DFT results

Formula, Symmetry, System, Theory, Remark, Result
antifluorite Li₂O, -, "+6.75% shear, axes [001] and [110]", OFR2, -, computed smallest direct gap 5.537 eV
MgTiN₂, R3̄m, under 3 GPa pressure, PET-OMAD-S+D3(BJ) (machine-learned potential), -, volume 9 Å³ per atom
RuCu₂Ag, F4̄3m, -, HSEsol, doubtful: the cell is unstable against strain in DFT, elastic constant C11 118.2 GPa; elastic constant C12 149.1 GPa; elastic constant C44 63.78 GPa
YNbGa, P4/nmm, -, GGA-PBEsol, -, lowest optical phonon at the zone centre (negative if imaginary) 92.12 cm⁻¹; resistivity from phonons at 300 K (in the basal plane) 25.37 μΩ cm; resistivity from phonons at 300 K (along c) 82.35 μΩ cm; electron-phonon coupling constant λ 0.348; electrons' mean free path at 300 K 5.593 nm